silver sulfide (AgS) in C2/m / DFT-PBEsol / density of states N(E) averaged over approximately E_F ± 0.4 eV: 0.377 states/eV per atom / ω_max(Γ) of the simulation cell: 308.4 1/cm
indium bismuth sulfide (InBiS2) in C2/m, at 8 GPa / DFT-PBEsol / density of states N(E) averaged over approximately E_F ± 0.4 eV: 0.146 states/eV per atom / ω_max(Γ) of the simulation cell: 353.7 1/cm